hafnia (HfO2) (Pca21), complex formed by silicon substituting for hafnium and interstitial hydrogen, charge 0, spin 1/2, about C1 symmetry, nucleus: O with 1 Si at 1.66 Å and 2 Hf at 2.10 to 2.26 Å, 1.66 Å from the atom with the most spin; DD-PBE0 on HSE06 geometries (remark: this charge is never the stable one; the electron may be partly the host's own; the sign means little, as η is near 1); eQV_zz/h at the ¹⁷O nucleus -3.45 MHz